DFT results

We ran DFT-LDA on tetragonal YSc2InN4 (I-4m2) (+2% biaxial strain in the (001) plane, other dimensions held) and found that its E(ε) − E(0) is 13.26 meV per atom and its average in-plane stress (tensile positive) is 8.277 GPa. When orthorhombic TlInSeTe (Ima2) (+1% biaxial strain in the (010) plane) is calculated with PET-OMAD-S (machine-learned potential), the E(ε) − E(0) is 0.940 meV per atom and the average in-plane stress (tensile positive) is 0.499 GPa. We ran DFT (PBEsol) on Mg5ZnO6 (Cmmm) (-0.5% biaxial strain in the (001) plane) and found that its E(ε) − E(0) is 0.558 meV per atom and its average in-plane stress (tensile positive) is -1.660 GPa. We ran SevenNet-l3i5 (machine-learned potential) on orthorhombic Cs2LiVO4 (Cmc21) (-2% biaxial strain in the (001) plane) and found that its E(ε) − E(0) is 2.891 meV per atom and its average in-plane stress (tensile positive) is -1.209 GPa. When hexagonal MgSc2C2 (P-6m2) (+0.5% biaxial strain in the (0001) plane) is calculated with MACE-MPA-0 (machine-learned potential), the E(ε) − E(0) is 0.509 meV per atom and the average in-plane stress (tensile positive) is 1.090 GPa. When orthorhombic Au4In7Bi (Amm2) (+2.4% biaxial strain in the (100) plane) is calculated with PET-OMat-S (machine-learned potential), the E(ε) − E(0) is 4.818 meV per atom and the average in-plane stress (tensile positive) is 1.199 GPa. When spinel NiCr2O4 (Fd-3m) (-2.25% uniaxial strain along [001], other dimensions held) is calculated with MACE-MPA-0 (machine-learned potential), the E(ε) − E(0) is 4.999 meV per atom and the uniaxial stress (+ tensile, − compressive) is -6.632 GPa. When orthorhombic FeCoPdCu (Pmmm) (+3% biaxial strain in the (001) plane, other dimensions held) is calculated with PET-OMat-S (machine-learned potential), the E(ε) − E(0) is 24.31 meV per atom and the average in-plane stress (tensile positive) is 9.581 GPa. When trigonal In2GaPAs2 (P3m1) (+1% uniaxial strain along [0001]) is calculated with DFT (PBEsol), the E(ε) − E(0) is 0.815 meV per atom and the uniaxial stress (+ tensile, − compressive) is 1.063 GPa. We ran DFT (PBEsol) on orthorhombic SnSiO4 (Cmmm) (+3.6% shear strain between [100] and [001]) and found that its E(ε) − E(0) is 8.216 meV per atom and its τ_shear is 7.310 GPa. When 413 MAX phase Ti4AlN3 (-3% uniaxial strain along [0001]) is calculated with GFN1-xTB (tight binding), the E(ε) − E(0) is 6.721 meV per atom and the uniaxial stress (+ tensile, − compressive) is -6.918 GPa. We ran DFT (PBEsol) on tetragonal Hf2ZrTiO8 (P-42m) (-2% uniaxial strain along [110]) and found that its E(ε) − E(0) is 1.306 meV per atom and its uniaxial stress (+ tensile, − compressive) is -1.912 GPa.